DFT results

Calculations on Ti₂Pt₂Se₅Te₃ (space group #156) with MGGAC yield a density of states within about 0.4 eV of the Fermi energy of 0.385 states/eV per atom, a spin polarization P close to the Fermi level of 18.59 % and a largest local magnetic moment (spin contribution) of 0.191 μ_B.
With r2SCAN meta-GGA, we obtain for CsCuCdSe₂ (space group #67) an enthalpy of formation of -0.84 eV/atom.
With r2SCAN meta-GGA, we obtain for a neutral Nb-on-Te antisite (site 2 of 3) in Nb₄GaTe₆Se₂ (space group #44) (relative to the pure elements, supercell of 26 atoms) an E_f of 3.05 eV.
Calculations on RhNiAl₂ (space group #225) with DFT (PBEsol) yield an enthalpy of formation of -0.83 eV/atom.
With MS0, we obtain for the neutral As vacancy (site 3 of 4) in Te₃As₄ (space group #12) (42-atom supercell) a density of states within about 0.4 eV of the Fermi energy of 0.278 states/eV per atom.
Calculations on HfCu₄Al (space group #216) with HISS yield a density of states within about 0.4 eV of the Fermi energy of 0.335 states/eV per atom.
With r2SCAN meta-GGA, we obtain for Sc substituting for Zr (11-fold site) in Zr6AuBi2 (space group P31m) (1 in 18) a density of states within about 0.4 eV of the Fermi energy of 0.681 states/eV per atom.
Calculations on Cs₅AuAs₂ (space group #166) with HSE06 hybrid DFT yield a theoretical E_gap of 1.33 eV.
When CoS2 (Pa-3) is measured, the ordered moment is 0.882 μB (pyrite type, single crystal, for Co, 20 K, unpolarised neutron diffraction). With DFT-LDA, we obtain for CoS2 (space group Pa-3) a density of states within about 0.4 eV of the Fermi energy of 0.495 states/eV per atom, a spin polarization P close to the Fermi level of 40.92 % and a largest local magnetic moment (spin contribution) of 0.897 μ_B.
With r2SCAN+rVV10, we obtain for RhNi₅In₃Sn₃ (space group #25) a density of states within about 0.4 eV of the Fermi energy of 0.465 states/eV per atom.
With r2SCAN meta-GGA, we obtain for In substituting for Al in Ga2AlN2As (space group Imm2) (1 in 5) a density of states within about 0.4 eV of the Fermi energy of 0.073 states/eV per atom.
Calculations on La₃MoW₂N₆ (space group #12) with r2SCAN meta-GGA (remark: doubtful: the cell and its end members may not have kept one structure) yield a ΔH_mix relative to LaMoN₂ (P4/mmm) and LaWN₂ (P4/mmm) of -4.954 meV/atom.
Calculations on the neutral Al vacancy (next to 3 As and 1 P) in In₂Al₃PAs₄ (space group #160) (40-atom supercell) with DFT (PBEsol) yield a largest local magnetic moment (spin contribution) of 0.290 μ_B.
With DFT (PBEsol), we obtain for a Tb substitutional on Y in Y₂ScGa₉ (space group #123) (substituted fraction x = 1/4) a density of states within about 0.4 eV of the Fermi energy of 0.560 states/eV per atom, a spin polarization P close to the Fermi level of -33.57 %, a total spin magnetic moment of the cell of 5.737 μ_B and a largest local magnetic moment (spin contribution) of 5.894 μ_B.
With HSE12s, we obtain for the (11-20) surface of CaScPt2Ga2 (space group P-3m1) (4.4 Å film) a work function Φ of 3.97 eV.
Calculations on a Ni substitutional on Ga in Ti₂GaN (space group #194) (substituted fraction x = 1/8) with HSE06 hybrid DFT yield a ΔE_sub of 1.14 eV.